Computed values

| Formula | Symmetry | Case | Theory | Volume [Å³/atom] |
|---|---|---|---|---|
| Co<sub>2</sub>Pt<sub>2</sub>Ni<sub>3</sub> | R-3m | uniaxial [1-100] strain of -2.4% | PET-OMat-S (machine-learned potential) | 12 |